1. amorphous InGaZnO4 of low density (5.24 g/cm³), In atom (neighbours O at 2.02, 2.06, 2.14, 2.18 and 2.31 Å; nearest metal Ga at 3.02 Å; 4.73 Å from the defect) at an O vacancy (charge +1; the missing O was bonded to 2 Ga and 1 Zn; nearest metals Ga at 1.8 Å, Zn at 2.1 Å, Ga at 2.7 Å, Zn at 3.1 Å and Zn at 3.6 Å): DFT (r2SCAN) (remark: not checked against measurements; a learned potential made the glass; this method's Ga and In couplings were 30 to 70% too small in two measured radicals; the isotropic part lacks core polarization; this form is never the stable one in HSE06) isotropic ¹¹⁵In hyperfine coupling 49.3 MHz, principal ¹¹⁵In hyperfine value (smallest in size) 47.1 MHz, principal ¹¹⁵In hyperfine value (middle in size) 48.0 MHz, principal ¹¹⁵In hyperfine value (largest in size) 52.7 MHz
2. wurtzite Al0.67Sc0.33N with La on 8.33% of the cation sites, (0001) film at +1% biaxial strain, one quasi-random Al28Sc16La4N48 cell: DFT (LDA) (remark: the same calculation in r2SCAN+rVV10 missed its lab check) electromechanical coupling kt² 23.7 %
3. H2O adsorbed on 4H-SiC(0001), with one OH on each top Si atom, coverage 1.02 per nm², intact: HSE06-D3//r2SCAN+rVV10 (remark: not checked against measurements; an idealized termination) adsorption energy (negative if bound) -0.44 eV
4. Co(PF3)4* dissociation into Co(PF3)3* and PF3* on the Al/Co-terminated CoAl(110) surface: rev-vdW-DF2 Co-P distance in the transition state (breaking bond) 3.10 Å, magnitude of the transition state's imaginary frequency (rigid slab) 122 cm-1, net Bader charge on the adsorbate in the transition state -1.25 e, zero-point correction to the forward barrier -0.02 eV
5. β-Si3N4(0001) with 6.0 NH2 and 6.0 NH per nm², reaction N-Hf(NH2)(NMe2)2* + NH3 → N-Hf(NH2)2(NMe2)* + HNMe2 (co-reactant's ligand exchange; following N-H* + Hf(NMe2)4 → N-Hf(NMe2)3* + HNMe2 and then N-Hf(NMe2)3* + NH3 → N-Hf(NH2)(NMe2)2* + HNMe2; the grafted Hf is bonded to one NH and one NH2 of the surface), 1.50 nm² cell: transition-state theory on r2SCAN+rVV10 (remark: this method missed its lab check on barriers; the products lie above the transition state) log10 of the rate of crossing the barrier in s⁻¹ (from the gas at 1 Torr, per free site, 100 °C) 0.0, log10 of the rate of crossing the barrier in s⁻¹ (from the gas at 1 Torr, per free site, 200 °C) 0.5, log10 of the rate of crossing the barrier in s⁻¹ (from the gas at 1 Torr, per free site, 300 °C) 0.8, log10 of the rate of crossing the barrier in s⁻¹ (from the gas at 1 Torr, per free site, 400 °C) 1.0, log10 of the rate constant of crossing the barrier in s⁻¹ (from the adsorbed state, 100 °C) 4.1, log10 of the rate constant of crossing the barrier in s⁻¹ (from the adsorbed state, 200 °C) 6.0
6. TiSi2 (Fddd), C54 structure, axes b < a < c, in tension along [100], other stresses relaxed: RPBE (remark: not checked against measurements) engineering tensile strain at the peak stress 11.6 %
7. GaAs (F-43m) with Al on 6.25% of the Ga sites (1.4×10²¹ cm⁻³), periodic array of neutral dopants, at the undoped r2SCAN lattice, no spin-orbit coupling: LAK on r2SCAN geometries (remark: not checked against measurements) band velocity relative to the undoped band's (corrected for the array's band folding, conduction band, at the level that one electron per dopant would reach) 0.99, spectral weight kept by the unfolded band (conduction band, at the level that one electron per dopant would reach) 98 %, share of the band on Al (conduction band, at the level that one electron per dopant would reach) 1.9 %, share of the band on the replaced atom before doping (conduction band, at the level that one electron per dopant would reach) 3.9 %
8. aqueous cleavage of the Si-N bond of SiH3-NHSiH3 (a cluster model of hydrogen-rich nitride or polysilazane) by F⁻, 3 additional explicit water molecules, 1 M etchant, associative mechanism: PBE0-D3(BJ)/SMD//B3LYP-D4 (remark: this method missed its lab check; the change with temperature is unreliable; rough, as its top isn't a saddle; ωB97M-V's Si-N barriers are far below those from measured etch rates) log10 of the Eyring rate per bond in s⁻¹ (80 °C, 1 mol/L of etchant) 0.3
9. amorphous In-Ga-Zn-O (In:Ga:Zn = 2:1:1), O atom (bonded to 3 In and 1 Ga at 1.87 to 2.34 Å), non-defective cell, melt-quench realization 6: DFT (r2SCAN) (remark: such values missed their lab check; a learned potential made the glass) quadrupole coupling C_Q of ¹⁷O -3.58 MHz, field-gradient asymmetry η 0.06
10. O vacancy near the amorphous HfO2/amorphous InGa3Zn2O8 interface, 0.7 Å into the amorphous InGa3Zn2O8 from interface 1, total charge 0, reaction: the O vacancy + H2 → 2 H on its cations: HISS + transition-state theory with a kT/h prefactor (remark: one path at one site in one model; an end point may not be fully relaxed; may include a change elsewhere in the stack; not checked against measurements) log10 of the zero-point-corrected forward rate per second (at 125 °C) -5.8, log10 of the zero-point-corrected forward rate per second (at 400 °C) 2.1
11. isolated Ru adatom on a pseudomorphic Ir monolayer on Cu(111): r2SCAN+rVV10 (remark: this method missed its lab check on metal adatoms; functionals disagree on its spin; the added element's arrangement is assumed) adsorption energy from the free atom (negative if bound) -5.125 eV
12. a single Cu adatom on Co(0001) under 1.5% of biaxial compression: RPBE (remark: the same calculation in r2SCAN+rVV10 missed its lab check on metal adatoms) adsorption energy from the free atom (negative if bound) -2.512 eV
13. bond-breaking step RhCl2* → RhCl* + chlorine adatom on rhodium (211) with a preadsorbed CO density of 5.6 nm⁻², supercell area of 1.07 nm²: rev-vdW-DF2 (remark: this method missed its lab check on clean surfaces' barriers) activation barrier from the adsorbed reactant 0.38 eV, reverse activation barrier from the separately adsorbed products 0.35 eV, energy of the transition state less that on the clean surface, both relative to the gas 0.72 eV
14. aqueous-phase ligand substitution step [MoO4]²⁻ + C2H4O3 ⇄ [MoO3(C2H2O3)]²⁻ + H2O, ligand, in any protonation state: glycolate: r2SCAN-D4/SMD//B3LYP-D4 with no outer waters (remark: not checked against measurements, and ωB97M-V/SMD's mean absolute error on binding constants is 8.1 log units) log10 of the equilibrium constant at 25 °C 6.3
15. amorphous Ga-Zn-O with Ga:Zn = 1:2, Ga atom (neighbours O at 1.82, 1.87 and 1.90 Å; nearest metal Zn at 2.74 Å; 2.55 Å from the defect) with the most spin in its sphere at interstitial H (charge 0; as a hydroxyl; nearest metals Ga at 2.4 Å, Zn at 2.5 Å, Ga at 2.6 Å, Zn at 2.7 Å and Zn at 2.8 Å): LAK on r2SCAN geometries (remark: a learned potential made the glass; this form is never the stable one in HSE06) net s spin on the atom (in its PAW sphere) 0.092 electrons, net p spin on the atom (in its PAW sphere) 0.095 electrons, net d spin on the atom (in its PAW sphere) 0.010 electrons
16. a-Al2O3 with an OH site density of 7.2 sites/nm², reaction O-H* + MoO2Cl2 → O-MoO2Cl* + HCl at a full inhibitor layer of HCOOH (bound by HCOOH + OH* → CHO2* + H2O; 4.5 per nm²), less one molecule per cell,, surface cell area 1.11 nm²: r2SCAN+rVV10 (remark: not checked against measurements; an unconfirmed saddle; one patch of a glass that a learned potential made; the slab has a lower form) transition-state energy (relative to the separated reactants) 0.19 eV, activation barrier (from the adsorbed state) 1.09 eV
17. anatase TiO2 with 1 Bi for Ti and 1 Ta for Ti in 8 formula units, lowest arrangement found, stress-free, space group P1, the ideal anatase cell's axes a ≤ b: DFT (LDA) (remark: the same calculation in r2SCAN+rVV10 missed its lab check; the cell is polar, so this may be a frozen ferroelectric's response) soft-mode frequency along a 230 cm-1, soft-mode frequency along b 34 cm-1, soft-mode frequency along c 331 cm-1, soft-mode share of the ionic permittivity along a 0.31, soft-mode share of the ionic permittivity along b 0.21, soft-mode share of the ionic permittivity along c 0.14
18. clean Si-Co-Si trilayer-terminated CoSi2(111), Cl atom (bonded to Hf, and to Si of the surface; one of 2 alike) of intact adsorbed HfCl4, 0.91 nm⁻² coverage: r2SCAN+rVV10 (remark: at best metastable, as a reacted form is lower) bond length Cl-Hf 2.53 Å, bond length Cl-Si (to the surface) 2.32 Å, height above the adsorbate-free surface's top heavy atom 2.2 Å
19. the reaction Ru(acac)2(CO)2* → Ru(CH3C(O)CHC(CH2)O)(acac)(CO)2* + H* on Ru(0001) precovered with 12.6 Si per nm², 1.59 nm² cell, acac: acetylacetonate: RPBE//rev-vdW-DF2 (remark: the surface itself rearranges; an adsorbed state may be short-lived; the layer has a lower arrangement that the search missed; the barrier may be far too high, as the path may not begin at the reactant's lowest pose; the layer rearranges into a lower form than its reference; the search may have missed a lower arrangement of the layer; only an estimate, as no saddle converged; the reactant is unbound in this method, so this means little) activation barrier from the adsorbed reactant 1.82 eV
20. CuAl (C2/m), substitutional magnesium impurity at the copper site (MgCu), Cu (2a) site, unit cell with β = 125°: DFT (r2SCAN) (remark: not checked against measurements) formation energy relative to that of Mg's most stable site (extreme Cu-rich limit, where a native defect costs no energy) 1.34 eV, formation energy relative to that of Mg's most stable site (extreme Al-rich limit, where a native defect costs no energy) 0.44 eV, formation energy relative to that of Mg's most stable site (chemical potentials midway between their two extremes) 0.89 eV
21. Cl/Si(001)-(2×1), reaction GeH4(g) + Cl* → GeH3* + HCl(g) (exchange with a surface group; the two bonds swap partners) at a surface Ge atom next to Si, 2.36 nm² supercell: r2SCAN+rVV10 (remark: not checked against measurements) activation barrier (from the adsorbed state) 1.51 eV, transition-state energy (relative to the separated reactants) 1.37 eV, reverse barrier (from the adsorbed products) 1.16 eV
22. gas-phase dissociative ionization e⁻ + SiCl2(NHtBu) → SiCl(NHtBu) + Cl⁺ + 2 e⁻: ωB97M-V//ωB97X-D3(BJ) (remark: not checked against measurements) thermochemical threshold energy at 0 K 15.57 eV
23. CH3C* → CH2C* + H* step on the Al-terminated γ-TiAl(110) slab: rev-vdW-DF2 (remark: not checked against measurements) reaction energy (each species adsorbed separately) 0.00 eV
24. low quartz (silica), substitutional mercury impurity at the silicon site (HgSi), net magnetization 1 μB (q = -1), 0 μB (q = -2), metastable geometry for q = -2: DFT (r2SCAN) (remark: such energies were too low in their lab check) vertical emission energy if radiative (electron capture at charge -1) 2.47 eV, vertical photoionization energy (electron release from charge -2) 4.04 eV, vertical emission energy if radiative (hole capture at charge -2) 2.57 eV, vertical photoionization energy (hole release from charge -1) 4.13 eV